* SiGe₁₁ (P3m1), Sb_Si center, 1/4 substitution: PET-OMat-S (machine-learned potential) ΔE_sub 0.36 eV
* 1T-HfS2 (P-3m1), Cl substituting for S, under -3% of biaxial strain in the (0001) plane, 1 in 18: LAK (remark: doubtful: it includes the strain energy of another functional's geometry) ΔE_sub -0.22 eV
* Li2NbBiO6 (R3), Pb substituting for Li (site 1 of 2), 1 in 14: PET-OMAD-S+D3(BJ) (machine-learned potential) ΔE_sub 0.92 eV
* B11 TiAg, Au_Ag center, 1/16 substitution: PET-OMat-S (machine-learned potential) ΔE_sub -0.63 eV
* Sn₂Si₃C₅ (R3m), Ga_Si center (site 2 of 3), 1/9 substitution: MACE-MPA-0+D3(BJ) (machine-learned potential) ΔE_sub 0.94 eV
* C16 Al₂Cu, Pd_Cu center, 1/8 substitution: rVV10 (remark: doubtful: it includes the strain energy of another functional's geometry) ΔE_sub -1.01 eV
* Ge₃Si₃N₈ (P6̄), In_Ge center, 1/6 substitution: DFT-PBE ΔE_sub 2.94 eV
* Sr₂TiNbO₆ (I4/m), K_Sr center, 1/6 substitution: vdW-DF-cx (remark: doubtful: it includes the strain energy of another functional's geometry) ΔE_sub 1.80 eV
* RhCo₃Si₄ (R3), Ga_Si center (next to 6 Co, 1 Rh and 6 Si), 1/16 substitution: DFT-PBE ΔE_sub 0.56 eV
* GeSb₂Se₂Te₂ (R3̄m), Bi_Se center, 1/8 substitution: LAK (remark: doubtful: it includes the strain energy of another functional's geometry) ΔE_sub 0.74 eV
* Zr10Al3Sb3 (P-62m), Zn substituting for Al, 1 in 6: vdW-DF (remark: doubtful: it includes the strain energy of another functional's geometry) ΔE_sub 0.48 eV
* Cd₃Se₂Te (P2₁), P_Se center (site 1 of 2), 1/8 substitution: PET-OMat-S (machine-learned potential) ΔE_sub 1.58 eV
* Zn₂BiNbN₄ (Pm), Sn_Bi center, biaxially strained by -0.75% in the ordered crystal's own (010) plane, 1 out of 4: PET-OMat-S+D3(BJ) (machine-learned potential) ΔE_sub -0.95 eV
* Sn₂GeSi (P3m1), P_Si center (next to 1 Ge and 3 Sn), 1/8 substitution: DFT-r2SCAN ΔE_sub 0.02 eV
* α-GeTe (R3m), Ga_Ge center, 1/16 substitution: DFT (LDA) (remark: doubtful: it includes the strain energy of another functional's geometry) ΔE_sub -0.03 eV
* TaMoSe2Te2 (P3m1), In substituting for Mo, 1 in 4: rev-vdW-DF2 ΔE_sub 3.02 eV
* Cu₂SnBi (P6̄m2), In_Sn center, 1/8 substitution: PET-MAD-S 1.6 (machine-learned potential) ΔE_sub -0.11 eV
* ZrV2 (I41/amd), Hf substituting for Zr, under +2.4% of biaxial strain in the (001) plane, 1 in 8: PET-OMat-S (machine-learned potential) ΔE_sub -0.05 eV
* ZnSnP₂ (P4̄m2), Te_P center, 1/16 substitution: PBEsol+D3(BJ) (remark: doubtful: it includes the strain energy of another functional's geometry) ΔE_sub 0.87 eV
* GaAlN2 (P3m1), C substituting for N (next to 1 Al and 3 Ga), 1 in 18: SevenNet-0 (machine-learned potential) ΔE_sub 3.22 eV
* GaP (R3m), Sn_Ga center, (111)-oriented, in-plane biaxial strain of +1.6%, 1 of 16 sites doped: DFT (LDA) ΔE_sub 1.41 eV
* β-SiC, P_C center, 1/27 substitution: DFT-PBEsol ΔE_sub 2.01 eV
* NaTiO2 (R3m), Co substituting for Ti, 1 in 7: DFT-PBEsol ΔE_sub 3.46 eV
* LaY₂N₃ (P3̄m1), O_N center (next to 3 La and 3 Y), 1/12 substitution: DFT-PBEsol ΔE_sub -3.70 eV